Calculated properties

- La<sub>2</sub>Pd<sub>3</sub>ZnGa<sub>4</sub> (No. 115): r²SCAN magnitude of the Zn quadrupole coupling constant 4.41 MHz, highest pure quadrupole resonance frequency of zinc 1.32 MHz
- BaInAs (No. 62): r²SCAN+rVV10 magnitude of the In quadrupole coupling constant 210 MHz, highest pure quadrupole resonance frequency of indium 34.7 MHz, main component V<sub>zz</sub> of the EFG tensor at As 18.1 ×10²¹ V/m², asymmetry parameter η of the As EFG tensor 0.40, magnitude of the As quadrupole coupling constant 136 MHz, highest pure quadrupole resonance frequency of arsenic 70.0 MHz
- CsCa(N<sub>3</sub>)<sub>3</sub>·H<sub>2</sub>O (No. 2): r²SCAN magnitude of the Ca quadrupole coupling constant 1.12 MHz, highest pure quadrupole resonance frequency of calcium 0.229 MHz, main component V<sub>zz</sub> of the EFG tensor at O -13.9 ×10²¹ V/m², asymmetry parameter η of the O EFG tensor 0.78, magnitude of the O quadrupole coupling constant 8.61 MHz, highest pure quadrupole resonance frequency of oxygen 2.36 MHz
- MgInSn<sub>2</sub>Se<sub>5</sub> (No. 36): r²SCAN+rVV10 magnitude of the In quadrupole coupling constant 134 MHz, highest pure quadrupole resonance frequency of indium 22.0 MHz
- ZrPtSb (No. 62): r²SCAN magnitude of the Sb quadrupole coupling constant 152 MHz, highest pure quadrupole resonance frequency of antimony 44.9 MHz
- Ba<sub>3</sub>Th<sub>2</sub>HfAs<sub>6</sub> (No. 12): r²SCAN+rVV10 magnitude of the Hf quadrupole coupling constant 47.6 MHz, highest pure quadrupole resonance frequency of hafnium 10.2 MHz
- K<sub>7</sub>SrLu<sub>2</sub>B<sub>15</sub>O<sub>30</sub> (No. 155): r²SCAN magnitude of the Lu quadrupole coupling constant 607 MHz, highest pure quadrupole resonance frequency of lutetium 130 MHz
- C10H10O2S2 (C2/c): r²SCAN+rVV10 magnitude of the S quadrupole coupling constant 27.7 MHz, highest pure quadrupole resonance frequency of sulfur 14.5 MHz